DFT results

Formula, Space group, Functional, Cell volume per atom [Å3/atom]
Ru6Ag7Ge2Si3, P4/mmm, r2SCAN, 14.7